First-principles data

[LAK on r2SCAN geometries] β-phase Ga2O3 (C2/m) doped on Ga sites to In/(In + Ga) = 2.5 at.% (9.5×10²⁰ In atoms/cm³), periodic array of neutral dopants, site beside 6 O, at the undoped r2SCAN lattice, no spin-orbit coupling (remark: not checked against measurements): doping-induced valence band edge shift (aligned at the host cores) = -0.008 eV, spectral weight retained by the valence band edge = 99 %, VBM weight on In = 0.3 %, dopant-induced CB edge shift (host-core reference) = 0.013 eV, retained spectral weight at the conduction band minimum (CBM) = 100 %, fraction of the conduction band edge state on indium = 2.2 %
[ωB97M-V//ωB97X-D3(BJ)] gas-phase dissociative electron attachment e⁻ + ZnMePh → ZnMe + Ph⁻ (remark: not checked against measurements): thermochemical threshold at 0 K = 2.44 eV
[r2SCAN+rVV10] clean Cu(111) surface, Co atom (bonded to 7 C, and to Cu of the surface) of intact adsorbed CoCp(CO)2, coverage 1.14 per nm²: smallest bond length d(Co–C) = 1.81 Å, largest bond length d(Co–C) = 2.19 Å, adsorbate–surface Co–Cu bond length = 2.69 Å, height relative to the topmost heavy atom of the surface before adsorption = 2.3 Å
[ωB97M(2)//PBE0-D3(BJ)] gas-phase reaction Mo(C6H6)(CO)3 → Mo(C6H6)(CO)2 + CO (remark: the same calculation in ωB97M-V missed its lab check): reaction enthalpy ΔrH at T = 298 K = 215.8 kJ mol⁻¹
[ωB97M-V//r2SCAN+rVV10] clean (-111) facet of m-HfO2, etch step *Hf + *OH + HF(g) → *Hf-F + H2O(g) (HF turning OH into H2O; once the site has reacted with 1 HF), 1.31 nm² cell (remark: not checked against measurements): E_ads of the reactant prior to reaction (more negative = stronger binding) = -0.72 eV, energy change of reaction, separated reactants to products after desorption = -0.35 eV, reaction energy before product desorption, relative to the separated reactants = -1.05 eV, desorption energy of the gaseous reaction product = 0.70 eV
[HSE06 on r2SCAN+rVV10 geometries] oxygen-deficient ferroelectric o-phase HfO2 (Pca2_1), uncompensated, O-site vacancy fraction 1.56%, clamped to the polar phase's (111) plane at +2% biaxial strain, in its own lowest orientation, Hf32O63 cell (remark: not checked against measurements): energy of the highest filled state with respect to the polar Pca2_1 film's, with the anions as the alignment reference = 0.00 eV, CBM relative to the polar Pca21 film's CBM, anion-aligned = 0.00 eV
[ωB97M-V//r2SCAN+rVV10] ScF3(100) at its fivefold site, reaction Sc* + 3 F* + 2 Ga(NMe2)3(g) → Sc vacancy + ScF(NMe2)2(g) + 2 GaF(NMe2)2(g) at a top Sc atom (originally bonded to 5 F), 1.62 nm² cell (remark: r2SCAN+rVV10 missed its lab check on which materials etch; the vacancy's form may be peculiar to r2SCAN+rVV10): overall reaction energy per removed atom = 6.70 eV
[scalar-relativistic CCSD(T)] isolated neutral Na–S diatomic system, lowest electronic state found, relative to the separate atoms (remark: not checked against measurements): interaction potential at an internuclear distance of 1.5 Å = 6.176 eV, interaction potential at an internuclear distance of 1.6 Å = 3.611 eV, interaction potential at an internuclear distance of 1.8 Å = 0.395 eV, interaction potential at an internuclear distance of 2 Å = -1.246 eV, interaction potential at an internuclear distance of 2.2 Å = -2.140 eV